At the transition-state theory on ωB97M-V//r2SCAN+rVV10 level, the reaction C2H5S2* + H* → ethanedithiol at a full inhibitor layer of 1,2-ethanedithiol (bound by ethanedithiol + OH* → C2H5S2* + H2O; 2.7 per nm²) on OH-terminated amorphous Al2O3 (7.2 OH nm⁻²) (in-plane cell area 1.11 nm²) (remark: r2SCAN+rVV10 missed its lab check on layers' densities and losses; one patch of a glass that a learned potential made; the loss may only thin the layer; the reference surface relaxed to a lower form; the slab has a lower form) shows a log10(r_net / s⁻¹) per site at 150 °C, competing reactions neglected of 4.9, a log10(r_net / s⁻¹) per site at 250 °C, competing reactions neglected of 7.3, a log10(r_net / s⁻¹) per site at 350 °C, competing reactions neglected of 8.9 and a log10(r_net / s⁻¹) per site at 450 °C, competing reactions neglected of 10.0. According to transition-state theory on rev-vdW-DF2//r2SCAN+rVV10, the reaction HfCp(NMe2)3 → C11H22HfN3* + H* (by C-H scission; HfCp(NMe2)3 = (cyclopentadienyl)tris(dimethylamido)hafnium) at a full inhibitor layer of bis(dimethylamino)dimethylsilane (bound by SiMe2(NMe2)2 → SiC4H12N* + C2H6N*; 1.3 per nm²), less one molecule per cell, on clean W(110) (10 Pa gas pressure, 1.48 nm² cell) (remark: not checked against measurements; an unconfirmed saddle; assumes that the H is carried off; with estimated vibrations) has a log10(r_net / s⁻¹) per site at 150 °C, competing reactions neglected of 4.1, a log10(r_net / s⁻¹) per site at 250 °C, competing reactions neglected of 4.1 and a log10(r_net / s⁻¹) per site at 350 °C, competing reactions neglected of 3.9. According to transition-state theory on rev-vdW-DF2//r2SCAN+rVV10, the reaction O-H* + MoO2Cl2 → O-MoO2Cl* + HCl at a full inhibitor layer of benzotriazole (bound by benzotriazole + OH* → C6H4N3* + H2O; 2.1 per nm²), less one molecule per cell, on OH-terminated amorphous SiO2 (4.1 OH nm⁻²) (10 Pa gas pressure, 1.45 nm² cell) (remark: not checked against measurements; one patch of a glass that a learned potential made; the reference layer relaxed to a lower form; the slab has a lower form; with estimated vibrations) has a log10(r_net / s⁻¹) per site at 250 °C, competing reactions neglected of -3.1, a log10(r_net / s⁻¹) per site at 400 °C, competing reactions neglected of -2.5 and a log10(r_net / s⁻¹) per site at 550 °C, competing reactions neglected of -2.1. According to transition-state theory on ωB97M-V//r2SCAN+rVV10, the reaction NH2* + HCOOH → O2CH* + NH3 on a-Si3N4 with an areal density of 4.3 per nm² for NH2 and 4.3 per nm² for NH (10 Pa gas pressure, 1.16 nm² cell) (remark: r2SCAN+rVV10 missed its lab check on sticking probabilities; its edge-sharing tetrahedra may be unusually reactive; one patch of a glass that a learned potential made; the slab has a lower form) has a log10(r_net / s⁻¹) per site at 150 °C, competing reactions neglected of -0.2, a log10(r_net / s⁻¹) per site at 250 °C, competing reactions neglected of -0.1, a log10(r_net / s⁻¹) per site at 350 °C, competing reactions neglected of 0.0 and a log10(r_net / s⁻¹) per site at 450 °C, competing reactions neglected of 0.0. At the transition-state theory on ωB97M-V//r2SCAN+rVV10 level, the reaction O-H* + Hf(MeCp)2Me2 → O-Hf(MeCp)Me2* + MeCpH (Hf(MeCp)2Me2 = dimethylbis(methylcyclopentadienyl)hafnium) at a full inhibitor layer of (dimethylamino)trimethylsilane (bound by SiMe3(NMe2) + H* → SiC3H9* + C2H7N; 2.5 per nm²), less one molecule per cell, on OH-terminated amorphous HfO2 (6.7 OH nm⁻²) (10 Pa gas pressure, 1.19 nm² cell) (remark: not checked against measurements; one patch of a glass that a learned potential made; with estimated vibrations) shows a log10(r_net / s⁻¹) per site at 150 °C, competing reactions neglected of -23.2, a log10(r_net / s⁻¹) per site at 250 °C, competing reactions neglected of -19.2 and a log10(r_net / s⁻¹) per site at 350 °C, competing reactions neglected of -16.5. At the transition-state theory on rev-vdW-DF2//r2SCAN+rVV10 level, the reaction Hf(NMe2)4 → Hf(NMe2)3* + NMe2* (Hf(NMe2)4 = tetrakis(dimethylamido)hafnium) at a full inhibitor layer of diethyl sulfide (bound by Et2S → C2H5S* + C2H5*; 2.5 per nm²), less one molecule per cell, on bare Ru(0001) (1.57 nm² cell, gas at 10 Pa) (remark: not checked against measurements; the inhibitors move aside, over an unknown barrier; the product can fall back, so it assumes a further step that takes 1 s; the top may be a constrained point on the way into the layer; with estimated vibrations) shows a log10(r_net / s⁻¹) per site at 150 °C, competing reactions neglected of -10.9, a log10(r_net / s⁻¹) per site at 250 °C, competing reactions neglected of -12.7 and a log10(r_net / s⁻¹) per site at 350 °C, competing reactions neglected of -13.8. According to transition-state theory on r2SCAN+rVV10, the reaction MoO2Cl2 → MoO2Cl* + Cl* at a full inhibitor layer of butylamine (bound by BuNH2 → C4H10N* + ½ H2; 5.6 per nm²) on clean TiN(100) (10 Pa gas pressure, 1.78 nm² cell) (remark: not checked against measurements; from a constrained structure, not a true saddle; the inhibitors move aside, over an unknown barrier; the rate leaves out the wait in a deeper state, so may be far too fast; the top may be a constrained point on the way into the layer; with estimated vibrations) has a log10(r_net / s⁻¹) per site at 250 °C, competing reactions neglected of 2.3, a log10(r_net / s⁻¹) per site at 400 °C, competing reactions neglected of 1.7 and a log10(r_net / s⁻¹) per site at 550 °C, competing reactions neglected of 1.4.